DFT results

elementary step CHCHCC(O)CH2CH2CC* + * → CCHCC(O)CH2CH2CC* + H* on Ir(100) by rev-vdW-DF2 => C-H distance in the transition state (breaking bond) 1.43 Å, magnitude of the transition state's imaginary frequency (rigid slab) 749 cm-1, net Bader charge on the adsorbate in the transition state -1.20 e, zero-point correction to the forward barrier -0.18 eV
elementary step CH2CHCC* + * → CHCHCC* + H* on Rh(100) by rev-vdW-DF2 => C-H distance in the transition state (breaking bond) 1.62 Å, magnitude of the transition state's imaginary frequency (rigid slab) 780 cm-1, net Bader charge on the adsorbate in the transition state -0.62 e, zero-point correction to the forward barrier -0.13 eV
dissociation of adsorbed CH3CH2CH3 into adsorbed CH3CH2CH2 and H on the Co/Si-terminated CoSi2(110) surface by rev-vdW-DF2 => C-H distance in the transition state (breaking bond) 1.70 Å, magnitude of the transition state's imaginary frequency (rigid slab) 796 cm-1, net Bader charge on the adsorbate in the transition state -0.25 e, zero-point correction to the forward barrier -0.11 eV
the reaction Ru(cymene)(chd)* → Ru(cyclo[CH2CHCHCHCHCH])(cymene)* + H* on Ru(0001) precovered with 7.5 O per nm², 1.59 nm² cell, chd: 1,3-cyclohexadiene, cymene: p-cymene by rev-vdW-DF2 => C-H distance in the transition state (breaking bond) 1.67 Å, magnitude of the transition state's imaginary frequency (rigid slab) 796 cm-1, net Bader charge on the adsorbate in the transition state 0.41 e, zero-point correction to the forward barrier -0.23 eV
the reaction MoHCp(CO)3* → MoH(cyclo[CCHCHCHCH])(CO)3* + H* on Mo(110) precovered with 11.4 H per nm², 1.75 nm² cell by rev-vdW-DF2 (remark: the barrier may be far too high, as the path may not begin at the reactant's lowest pose) => C-H distance in the transition state (breaking bond) 1.58 Å, magnitude of the transition state's imaginary frequency (rigid slab) 901 cm-1, net Bader charge on the adsorbate in the transition state -2.55 e, zero-point correction to the forward barrier -0.11 eV
elementary step CH3N(C)CH2CNCH* + * → CH3N(C)CH2CNC* + H* on Co(0001) by rev-vdW-DF2 => C-H distance in the transition state (breaking bond) 1.60 Å, magnitude of the transition state's imaginary frequency (rigid slab) 697 cm-1, net Bader charge on the adsorbate in the transition state -1.04 e, zero-point correction to the forward barrier -0.11 eV
the reaction Ni(CH2CHCH2)2* → Ni(CH2CHCH2)(CH2CHCH)* + H* on Al/Ni-terminated NiAl(110) precovered with 6.4 CH3 per nm², 0.94 nm² cell by rev-vdW-DF2 (remark: the barrier may be far too high, as the path may not begin at the reactant's lowest pose) => C-H distance in the transition state (breaking bond) 1.68 Å, magnitude of the transition state's imaginary frequency (rigid slab) 791 cm-1, net Bader charge on the adsorbate in the transition state -0.89 e, zero-point correction to the forward barrier -0.15 eV
HCO* → CO* + H* on D0₂₃-ZrAl3(110), Al-terminated by rev-vdW-DF2 (remark: the barrier may be too low, as DFT didn't follow the whole path) => C-H distance in the transition state (breaking bond) 1.81 Å, magnitude of the transition state's imaginary frequency (rigid slab) 687 cm-1, net Bader charge on the adsorbate in the transition state -2.19 e, zero-point correction to the forward barrier -0.19 eV
C2H5* dissociating to CH3CH* + H* on Al/Cu-terminated η2-CuAl(001) (b < c < a) by rev-vdW-DF2 => C-H distance in the transition state (breaking bond) 1.65 Å, magnitude of the transition state's imaginary frequency (rigid slab) 1124 cm-1, net Bader charge on the adsorbate in the transition state -1.21 e, zero-point correction to the forward barrier -0.18 eV
the reaction Ru(EtCp)2* → Ru(cyclo[C(CHCH3)CHCHCHCH])(EtCp)* + H* on Al-terminated RuAl(100) precovered with 6.2 CH3 per nm², 1.61 nm² cell by rev-vdW-DF2 => C-H distance in the transition state (breaking bond) 2.48 Å, magnitude of the transition state's imaginary frequency (rigid slab) 38 cm-1, net Bader charge on the adsorbate in the transition state -0.34 e, zero-point correction to the forward barrier -0.17 eV